DFT results

According to PBEsol, the (101) surface of tetragonal BiTi$_3$ (I4/mcm) (11.8 Å thick film) has a surface energy of 1.50 J m⁻².
At the r2SCAN level, hexagonal PbMgSSe (P-6m2) shows an a-axis lattice constant of 3.951 Å and a c-axis lattice parameter of 13.94 Å.
According to mTASK, a two-dimensional structure of orthorhombic MoWS$_3$Se (Pmc2$_1$) (2-layer-thick film) (remark: doubtful) has an EA of 4.28 eV.
According to r2SCAN, a neutral Y vacancy (V$_\text{Y}$) in hexagonal Pt$_6$YB$_2$ (P6/mmm) (54 atoms per supercell) has an average outward displacement of the defect's nearest neighbors of 0.007 Å and a largest displacement of a host atom of 0.025 Å.
At the r2SCAN level, a neutral Mo vacancy (V$_\text{Mo}$) (site 1 of 3) in rhombohedral CrMo$_7$ (R-3m) (32-atom simulation cell, Cr-rich chemical potentials) (remark: doubtful) shows a formation energy E$_f$ of 3.07 eV.
According to LDA, hexagonal In$_3$FeSc$_3$Ge$_2$ (P-62m) (remark: doubtful: it includes the strain energy of another functional's geometry) has a formation energy from the elements of -0.49 eV per atom.
According to EAM (force field), monoclinic W$_3$Ta$_4$Ti$_4$ (C2/m) has a Hill-averaged shear modulus G$_H$ of 71.10 GPa, a Hill Young's modulus E$_H$ of 187.0 GPa, a ν (Hill average) of 0.315, a polycrystalline P-wave velocity of 4.538 km s⁻¹, a transverse sound velocity v$_t$ of the polycrystalline aggregate of 2.359 km s⁻¹ and a Debye temperature from elastic constants of 303.7 K.
According to HSE06, the (11-20) surface of TaCrAlC (P-6m2) (7.4 Å film) has a density of states N(E) averaged over approximately E$_F$ ± 0.2 eV of 0.254 states/eV per atom, a spin polarisation of the electronic states near the Fermi level of 8.29 % and a highest spin magnetic moment among all atomic sites of 2.949 μB.